We ran hybrid DFT (HSE06) on the point defect Pd_Sn in tetragonal rutile SnO2 (charge -1, spin 1/2, about C2h symmetry, nucleus: Sn with 6 O at 1.99 to 2.08 Å, 3.72 Å from the atom with the most spin, mean of 2 alike) (remark: rough, as it's sensitive to the k-mesh; the isotropic part lacks core polarization) and found that its principal ¹¹⁹Sn hyperfine coupling constant of smallest magnitude is -49.8 MHz, its principal ¹¹⁹Sn hyperfine coupling constant of intermediate magnitude is -51.0 MHz and its tin-119 hyperfine tensor eigenvalue with the largest absolute value is -66.6 MHz.